Calculations on the reaction [CHO2]* + MoO2Cl2 → Cl* + [CHO2]MoO2Cl at a full inhibitor layer of HCOOH (bound by HCOOH + NH2* → CHO2* + NH3; 4.3 per nm²), less one molecule per cell, on amorphous Si₃N₄ surface with 4.3 NH₂ nm⁻² and 4.3 NH nm⁻² (supercell area 1.16 nm², p_gas = 10 Pa) with transition-state theory on rev-vdW-DF2//r²SCAN+rVV10 (remark: not checked against measurements; an unconfirmed saddle; its edge-sharing tetrahedra may be unusually reactive; one patch of a glass that a learned potential made; the slab has a lower form; with estimated vibrations) yield a log10 of the rate constant of the reaction from the adsorbed state in s⁻¹ (400 °C) of 0.9. With transition-state theory on optB88-vdW//r²SCAN+rVV10, we obtain for the reaction Ru(tmm)(CO)3 → Ru(tmm)(CO)2* + CO (Ru(tmm)(CO)3 = tricarbonyl(trimethylenemethane)ruthenium) at a full inhibitor layer of acetylacetone (enol) (bound by Hacac + OH* → C5H7O2* + H2O; 3.3 per nm²) on amorphous HfO₂ with 6.7 OH per 100 Å² of surface (supercell area 1.19 nm², p_gas = 10 Pa) (remark: not checked against measurements; from a constrained structure, not a true saddle; one patch of a glass that a learned potential made; with estimated vibrations) a log10 of the rate constant of the reaction from the adsorbed state in s⁻¹ (250 °C) of -26.2.